With LDA, we obtain for a Cl-on-Sb substitution in AlSb (F$\bar{4}$3m) (site fraction 1/16) a calculated largest E$_g$ near the Fermi energy of 0.656 eV and a calculated HOMO-LUMO energy gap ΔE$_{HL}$ of 0.137 eV. In the lab, undoped AlSb (sphalerite, F-43m) shows a band gap of 1.6 eV (298 K).

With DD-RSH-CAM, we obtain for ordered Ge$_{0.5}$Si$_{0.5}$O$_2$ (Pmmm) a calculated largest E$_g$ near the Fermi energy of 7.182 eV and a calculated HOMO-LUMO energy gap ΔE$_{HL}$ of 7.182 eV.